{"formula": "terbium manganite", "sg": "Pnma", "case": "at 300 K", "xc": "r2SCAN+U", "κL along a [W m-1 K-1]": 5.2, "lattice thermal conductivity along the b axis [W m-1 K-1]": 6.9, "κph ∥ c [W m-1 K-1]": 5.8}
{"formula": "AgGaAl4S8", "sg": "P-42m", "case": "at 600 K", "xc": "DFT (r2SCAN)", "κL along a [W m-1 K-1]": 2.3, "lattice thermal conductivity along the b axis [W m-1 K-1]": 2.3, "κph ∥ c [W m-1 K-1]": 0.47}